Simulation summary

Formula  Space group  Method  Result
Tm2Os3Ga10  P4/mbm  DFT (r2SCAN)  CIELAB lightness 74; color coordinate a* 0.00; CIELAB b* -1; CIELAB chroma C* 1
monoclinic RuCdPb2O6  P21/c, no. 14  DFT (r2SCAN)  unsigned on-site spin magnetic moment (Ru, w/ SOC) 1.20 μB; net μ_spin (SOC) 1.99 μB per formula unit